Ca3HfSn2N6 [C2/m, monoclinic]
functional: LDA
remark: doubtful: it includes the strain energy of another functional's geometry
mixing enthalpy with respect to R-3m CaHfN2 and R-3m CaSnN2: 59.63 meV atom⁻¹